trigonal SnHf2SSe5 [P3m1]
functional: RS-DDH
theoretical lowest direct bandgap: 1.743 eV